First-principles data

formula, symmetry, system, theory, remark, result
amorphous In-Ga-Zn-O (In:Ga:Zn = 3:1:2), -, "O atom (bonded to 3 In and 1 Zn at 1.96 to 2.27 Å), defect-free quenched configuration #1", DFT-r2SCAN, such values missed their lab check; a learned potential made the glass, ¹⁷O quadrupole coupling constant (C_Q) -1.21 MHz; η (EFG) 0.12
bare α-Al2O3(0001) slab, -, "ordered monolayer of the phosphonic acid C12H24F3O3P (R-PO(OH)2 → RPO3H* + H*, R = 12,12,12-trifluorododecyl, H* on a surface anion), molecules packed at 3.83 per nm², 3 to a cell", BEEF-vdW on rev-vdW-DF2 geometries, this kind of calculation missed its lab check; such changes were mostly too negative; includes a rearrangement of the surface, coating-induced vacuum level shift without band bending 0.62 eV
hydroxylated α-cristobalite SiO2(101) with 4.9 single silanols per nm², -, "reaction O-H* + HfCp(NMe2)3 → O-Hf(NMe2)3* + CpH (first ligand exchange), 1.63 nm² surface cell", HSE06-D3(BJ)//r²SCAN+rVV10, not checked against measurements; includes a rearrangement after desorption; other bonds change too, product desorption energy -0.58 eV
Si3N4, -, "recoiling N atom, β-Si3N4 structure, on a threefold axis, bonded to 3 Si, 182-atom cell at 0 K, kicked about 3° off [0001], 87° from pointing at a bonded neighbour, on a line that passes 0.1 Å from the N atom 2.9 Å ahead, one trajectory after a recoil of 17.2 eV", r²SCAN molecular dynamics, -, time of maximum potential energy 78.6 fs; PKA displacement at the potential energy maximum 2.80 Å; d_min(N–N) reached in the cell 1.21 Å; minimum N–Si distance reached in the cell 1.63 Å; d_min(Si–Si) reached in the cell 2.74 Å
the gas-phase dissociative electron attachment e⁻ + AcOMe → CH3CO⁻ + OCH3, -, parent molecule: methyl acetate, PBE0-D3(BJ)//ωB97X-D3(BJ), not checked against measurements, thermochemical threshold at 0 K 3.85 eV
m-zirconium dioxide, -, point defect Pd(Zr), DFT-HSE06, a charge may not be stable, ZPL (e⁻ capture at q = -1) 2.90 eV; structural relaxation energy after a defect of charge -1 captures an electron 1.89 eV; average phonon energy for electron capture in charge state -1 44 meV; classical electron capture barrier ΔEb (initial charge -1) 0.14 eV; peak emission energy Eem for electron capture at charge -1 (if radiative) 1.01 eV; luminescence band width at 300 K for capture of an electron by the defect with charge -1 0.82 eV
Si dangling bond (O_3≡Si•) near the nitrided SiO2/Si(001) interface, -, at a depth of 5.9 Å in amorphous SiO2 from interface 1, HISS, one site in one model; the same calculation in HSE06 missed its lab check, +1/0 trap level above the silicon valence band edge 0.38 eV
copper dialuminide (CuAl2), I4/mcm, point defect Hf(Al), RPBE, not checked against measurements, "formation energy relative to the most stable Hf site in the extreme Cu-rich limit, where a native defect has zero formation energy 0.00 eV; formation energy relative to the most stable Hf site in the extreme Al-rich limit, where a native defect has zero formation energy 0.00 eV; E_f − E_f,min for Hf sites at mid-range chemical potentials 0.00 eV"
O_i in a-In-Ga-Zn-O (In:Ga:Zn = 2:1:1), -, "site hosting a peroxide anion at net defect charge 0, cation–O distances 2.09 Å (Ga) and 2.29 Å (In) for one atom, 2.18 and 2.19 Å (both In) for the other", DFT-r2SCAN, "a learned potential made the glass; not checked against measurements, and a related check on crystals missed; a single hole may be bound too weakly; one site in one model", effective electron–electron correlation energy U -0.09 eV
the reaction CH3CH2CH* → CH3CH2C* + H* on Pt(111), -, -, RPBE//rev-vdW-DF2, the saddle has no imaginary mode on a rigid slab; the saddle is mainly another motion than the bond's breaking, Ea from the adsorbed reactant 0.27 eV
second transition state in the aqueous cleavage of the Si-C bond of Si(OH)3-CH2CH2SiH3 (a cluster model of SiC or SiCO) by OH⁻, -, "3 further explicit waters, etchant at 1 mol/L, associative path; at this point: Si-C breaks and H transfer", B3LYP-D4/C-PCM, -, d(Si–C) for the bond to the leaving group 2.790 Å; unsigned wavenumber of the imaginary mode 339 1/cm
scandium trialuminide (Al3Sc), Pm-3m, point defect Vac(Sc), r²SCAN + dilute-defect thermodynamics with r²SCAN vibrations, this method missed its lab check on diffusion in compounds, "log10 of the equilibrium defect concentration per lattice site at 400 °C in the stoichiometric crystal -9.8; log10 ceq (per lattice site) at 400 °C, Al-rich by 0.2 at.% -2.6; log10 ceq (per lattice site) at 400 °C, Sc-rich by 0.2 at.% -16.7"
chlorine-on-oxygen substitutional defect in InGaZnO4 (amorphous), -, where the host O had one 1.82 Å bond to Ga and two bonds to In of 2.10 and 2.11 Å, DFT-HSE06, a learned potential made the glass; not checked against measurements; one site in one model, "ΔE_rxn of O vacancy filling (½Cl2 reference, charge 0 → +1, EF = EC, negative when favored) -2.35 eV; ΔE_rxn of O vacancy filling (½Cl2 reference, charge +2 → +1, EF = EC, negative when favored) -2.61 eV"
amorphous In-Ga-Zn oxide (In:Ga:Zn = 1:1:2), -, "O atom (bonded to 1 In, 1 Ga and 1 Zn at 1.82 to 2.16 Å), defect-free, quenched sample 1", HSE06 on r²SCAN geometries, "such values missed their lab check; a learned potential made the glass; the sign means little, as η is near 1", ¹⁷O quadrupole coupling constant (C_Q) 4.72 MHz
NiAl, Pm-3m, "Zr on Al's site at the antiphase boundary on (112), with a shift of 1/2[11-1]", RPBE on r²SCAN geometries, not checked against measurements, "E_seg at the site nearest the fault plane, negative for binding -0.400 eV"
CH2CHCH2* → CH2CHCH* + H* on Rh(111), -, -, rev-vdW-DF2, this method missed its lab check, Ea from the adsorbed reactant 0.53 eV
"initially bare bixbyite In2O3(111), after adsorbing 5.1 HCl per nm²", -, 1.78 nm² cell, r²SCAN+rVV10, "a rebuilt layer, which a real surface needn't reach", "avg. Bader partial charge, added Cl on 2 In -0.63 e; d(Cl-In), mean for added Cl bonded to 2 In 2.627 Å"
amorphous TiO2 with 4.1×10¹⁴ OH/cm², -, "MoCl5 adsorbed on a full inhibitor layer of (dimethylamino)trimethylsilane (bound by SiMe3(NMe2) + H* → SiC3H9* + C2H7N; 3.4 per nm²), in-plane cell area 1.46 nm², pressure of the gas 10 Pa", transition-state theory on HSE06-D3(BJ)//r²SCAN+rVV10, not checked against measurements; one patch of a glass that a learned potential made; with estimated vibrations, "log10 θ_mol,eq (fractional, non-reactive) at 400 °C -8.6"
system of two uncharged La atoms in free space, -, "lowest-energy state found, with respect to the isolated atoms", scalar-relativistic ωB97M-V, not checked against measurements, interaction energy at a separation of 0.35 Å 11121.7 eV; interaction energy at a separation of 0.4 Å 7654.4 eV; interaction energy at a separation of 0.45 Å 5427.4 eV; interaction energy at a separation of 0.5 Å 3829.2 eV; interaction energy at a separation of 0.6 Å 2087.4 eV; interaction energy at a separation of 0.7 Å 1256.4 eV
substitutional S on the Hf site in freestanding 1T-HfS2 monolayer, -, -, r²SCAN+rVV10, -, favored charge state with the Fermi energy at the gap centre 0.00 e
fcc Rh(111) / Mo-terminated A15 Mo3Al(001) junction, -, "stack given from the bottom upwards, 15:4 matched surface cells, coherency strain up to 2.1%, azimuthal misorientation 14° between successive crystals' close-packed rows", PBEsol + Landauer transport, the same calculation in r2SCAN missed its lab check on sharp joins of pure metals; an idealized interface, "specific resistance (resistance × area) 1.79 fΩ m²; average reflection probability R for electrons incident from the lower Rh side 84.4 %; mean reflection probability, electrons incident from upper Mo3Al 36.8 %; Landauer conductance per unit area 0.3388 ×10¹⁵ S/m²"
gaseous tantalum pentaiodide (TaI5), -, "I atom (bonded to Ta; I-Ta 2.71 Å; one of 2 alike), isolated molecule", r²SCAN ΔSCF on r²SCAN+rVV10 geometries, "its lab check passed, but lacked some of these elements", I 3d5/2 XPS binding energy on the vacuum scale with single-line experimental calibration 625.67 eV; chemical shift ΔEb of the iodine 3d5/2 binding energy relative to iodine bonded to hydrogen in HI vapour -1.89 eV; initial-state contribution to the I 3d5/2 core-level shift relative to I bonded to H in gas-phase HI -0.21 eV; core-hole screening part of the I 3d5/2 CLS relative to I bonded to H in an isolated HI molecule -1.68 eV
gas-phase dissociative ionization e⁻ + HfCl3(acac) → HfCl3⁺ + acac + 2 e⁻, -, acac: acetylacetonato, r²SCAN-D4//ωB97X-D3(BJ), not checked against measurements, thermochemical threshold at 0 K 13.28 eV
O3 on clean Co(0001), -, "coverage 1.19 per nm², reacted: split into 3 × O (on Co), 2 O-O bonds opened", r²SCAN+rVV10, this method missed its lab check; other products may be lower, "ΔE_ads, reactive, from the gas phase (exothermic < 0) -10.23 eV"